Simulation summary

With DFT-r2SCAN, we obtain for Co2AlGe (cobalt aluminum germanide) in P4/mmm a magnetization M of 0.34 μB/atom.
With DFT-r2SCAN, we obtain for La2CoNi3Sb4 (lanthanum cobalt nickel antimonide) in P-4m2 (remark: metallic, and in good metals electrons carry most of the heat) a bulk/shear modulus ratio of 2.12, a longitudinal speed of sound of 4.48 km s⁻¹, a vt of 2.41 km s⁻¹, a mean acoustic wave velocity of 2.69 km s⁻¹, a characteristic Debye temperature Θ of 294 K and a minimum phonon thermal conductivity of 0.69 W/mK.
Calculations on Co2Ga2Sn intermetallic in P-3m1 with DFT-r2SCAN yield an E_form of -0.03 eV atom⁻¹.
Calculations on PbAs2O6 in P63/mcm with DFT-r2SCAN yield a distance to the convex hull of 0.0 meV atom⁻¹, a cohesive energy of 4.24 eV atom⁻¹, a mass per unit volume of 6.58 g cm⁻³ and a ΔHf (incl. SOC) of -1.351 eV atom⁻¹. Experiment gives PbAs2O6 (P-31m) a density of 6.42 g/cm³ (288 K, specific gravity 15/15 C, crystalline salt).
With DFT-r2SCAN, we obtain for ordered Zr0.5Ti0.5Au2 in P4/mmm a single-crystal elastic constant C11 of 175 GPa, a single-crystal elastic constant C12 of 164 GPa, a single-crystal elastic constant C13 of 120 GPa, a single-crystal elastic constant C33 of 274 GPa, a single-crystal elastic constant C44 of 68.3 GPa and a single-crystal elastic constant C66 of 106 GPa.
With DFT-r2SCAN, we obtain for Hf2Ni4AlSi3 (hafnium nickel aluminum silicide) in P-4m2 an ε1 at 633 nm of 3.9 and an imaginary part of the relative permittivity at 633 nm of 13.
With DFT-r2SCAN, we obtain for Sr4IrZn intermetallic in C2/c a closest Sr–Ir contact distance of 3.09 Å and a closest Sr–Zn contact distance of 3.37 Å.
With r2SCAN+U+rVV10, we obtain for Li2NiCl5 (lithium nickel chloride) in Cmcm a density of states effective mass for electrons of 2.2 m₀, an effective density of states for electrons at T = 300 K of 8.1e+19 cm⁻³, an energy offset of the next same-spin conduction band of 0.84 eV, a valence-band hole effective mass of 2.2 m₀, a mdh* of 4.1 m₀ and a 300 K effective density of valence-band states NV of 2.1e+20 cm⁻³.
Calculations on Sr2Pd4InAs3 (strontium palladium indium arsenide) in P-4m2 with DFT-r2SCAN yield a closest Pd–As contact distance of 2.48 Å, a closest Pd–In contact distance of 2.67 Å and a closest Sr–As contact distance of 3.32 Å.
Calculations on Ca2Pd6Zn9 in P6/mmm with DFT-r2SCAN yield a mean atomic volume of 18.0 Å³ per atom.
Calculations on CaPd2Ga3 in P6/mmm with DFT-r2SCAN yield an electric field gradient (EFG) Vzz at calcium nuclei of 2.89 ×10²¹ V/m², an EFG asymmetry parameter η at the Ca site of 0.00, an abs(CQ) for Ca of 2.85 MHz, a maximum calcium nuclear quadrupole resonance (NQR) frequency of 0.610 MHz, an electric field gradient (EFG) Vzz at gallium nuclei of -7.72 ×10²¹ V/m² and an EFG asymmetry parameter η at the Ga site of 0.48.
With DFT-r2SCAN, we obtain for Li2SrTiO4 (lithium strontium titanium oxide) in P3121 a ⟨V_Bader⟩(Li) of 3.0 Å³, a ⟨V_Bader⟩(Sr) of 16.9 Å³, a ⟨V_Bader⟩(Ti) of 8.3 Å³ and a ⟨V_Bader⟩(O) of 16.8 Å³.
Calculations on BiScO4 (bismuth scandium oxide) in P2/c with DFT-r2SCAN yield an electron band mass of 0.44 m₀.
With DFT-r2SCAN, we obtain for NdErO2(CN2) in P3m1 a density of states effective mass for electrons of 0.80 m₀, an effective density of states for electrons at T = 300 K of 1.8e+19 cm⁻³, a gap to the next-higher conduction band of 1.04 eV, a valence-band hole effective mass of 3.0 m₀, a mdh* of 8.1 m₀ and a 300 K effective density of valence-band states NV of 5.8e+20 cm⁻³.
With r2SCAN shifted to the HSE06 gap, we obtain for Sr2Cu2SeSF2 in P4mm a computed energy difference ΔE (absorption onset minus band gap) of 0.05 eV, a direct optical absorption onset E_onset at 10 μm⁻¹ of 3.70 eV, an optical absorption coefficient for vertical transitions at a wavelength of 589 nm of 0.00 per μm and a limiting efficiency of a 0.5-micrometre-thick solar cell based on the direct absorption spectrum of 8.1 %.
Calculations on V2C (vanadium carbide) in Pnma with DFT-r2SCAN yield a bulk modulus B0 of 245 GPa.
Calculations on C12H12CuN10O6 in P-1 with r2SCAN+rVV10 yield a spontaneous magnetization of 0.029 T.
Calculations on AcBiCr2O6 (actinium bismuth chromium oxide) in R3 with r2SCAN+U yield an electric field gradient (EFG) Vzz at bismuth nuclei of -19.4 ×10²¹ V/m², an EFG asymmetry parameter η at the Bi site of 0.00, an abs(CQ) for Bi of 198 MHz, a maximum bismuth nuclear quadrupole resonance (NQR) frequency of 33.0 MHz, an electric field gradient (EFG) Vzz at actinium nuclei of 9.62 ×10²¹ V/m² and an EFG asymmetry parameter η at the Ac site of 0.00.
Calculations on CaZr4N6 (calcium zirconium nitride) in Cmcm with DFT-r2SCAN yield an average QTAIM charge of Ca of 1.50 e, an average QTAIM charge of Zr of 2.31 e and an average QTAIM charge of N of -1.79 e.
With DFT-r2SCAN, we obtain for ScZr5 in Amm2 an ε1 at 633 nm of -2.5 and an imaginary part of the relative permittivity at 633 nm of 29.
With DFT-r2SCAN, we obtain for Li2TcO3 (lithium technetium oxide) in C2/c a closest Tc–O contact distance of 1.99 Å and a closest Li–O contact distance of 2.01 Å.
Calculations on C11H22INO2 in P21 with r2SCAN+rVV10 yield a C 2p orbital occupancy per atom of 2.9, an occupied C 2p band center relative to the valence band maximum of -5.19 eV, a H 1s orbital occupancy per atom of 0.7, an occupied H 1s band center relative to the valence band maximum of -5.41 eV, an O 2p orbital occupancy per atom of 4.8 and an occupied O 2p band center relative to the valence band maximum of -3.97 eV.
With DFT-r2SCAN, we obtain for Cu2PtSi (copper platinum silicide) in Immm a reflectivity at 450 nm of 55 %, a reflectivity at 550 nm of 57 %, a reflectivity at 633 nm of 59 % and a reflectivity at 650 nm of 59 %.
With r2SCAN+rVV10, we obtain for Rb2NaTl3Br6 (rubidium sodium thallium bromide) in C2/m a Rb 4p orbital occupancy per atom of 6.0, an occupied Rb 4p band center relative to the valence band maximum of -9.47 eV, a Tl 6s orbital occupancy per atom of 1.9, an occupied Tl 6s band center relative to the valence band maximum of -3.36 eV, a Tl 6p orbital occupancy per atom of 0.8 and a Br 4p orbital occupancy per atom of 5.6.
With DFT-r2SCAN, we obtain for Sc2FeCu in P4/mmm an intraband plasma frequency of 5.26 eV, a root-mean-square Fermi velocity of 4.28 ×10⁵ m/s, a bulk resistivity × electron mean free path of 8.83 ×10⁻¹⁶ Ω m², a minimum unscreened plasma frequency of 4.92 eV, an ωp,max of 5.41 eV and a figure of merit ρλ along the optimal transport axis of 7.95 ×10⁻¹⁶ Ω m².
With DFT-HSE06, we obtain for C11H12N4 in C2/c a computed minimum direct band gap of 4.76 eV and a bandgap calculated with spin–orbit coupling (SOC) of 4.64 eV.
Calculations on CaTa2Ru3 intermetallic in P4/mmm with DFT-r2SCAN yield an absorption cross section per unit volume of a small sphere in water from 400 to 700 nm of 9.8 μm²/μm³ and an absorption cross section per unit volume of a small sphere in water from 700 to 1350 nm of 3.8 μm²/μm³.
With r2SCAN+rVV10, we obtain for Rb2Pd2NpSe4 (rubidium palladium neptunium selenide) in C2/m an intraband plasma frequency of 1.57 eV, a root-mean-square Fermi velocity of 2.57 ×10⁵ m/s, a bulk resistivity × electron mean free path of 53.0 ×10⁻¹⁶ Ω m², a minimum unscreened plasma frequency of 0.23 eV, an ωp,max of 2.61 eV and a figure of merit ρλ along the optimal transport axis of 19.2 ×10⁻¹⁶ Ω m².
With r2SCAN+rVV10, we obtain for NH4Ga(NH3)F4 in C2/m a density of states effective mass for electrons of 0.51 m₀, an effective density of states for electrons at T = 300 K of 9.1e+18 cm⁻³, a gap to the next-higher conduction band of 2.75 eV, a valence-band hole effective mass of 4.0 m₀, a mdh* of 10 m₀ and a 300 K effective density of valence-band states NV of 8.5e+20 cm⁻³.
With r2SCAN+rVV10, we obtain for C12H8CoN10 in C2/m a pressure derivative of the band gap of -55.9 meV/GPa, a computed band-gap deformation potential dE_g/d ln V of 1.01 eV and an incompressibility K of 18.1 GPa.
With DFT-r2SCAN, we obtain for Fr2AgF8 (francium silver fluoride) in I4/mmm an E_form of -1.65 eV atom⁻¹.
With DFT-r2SCAN, we obtain for Sc2NiSe (scandium nickel selenide) in Cmcm an ε2^inter(3 eV) of 9.4 and an ε2^inter(5 eV) of 7.1.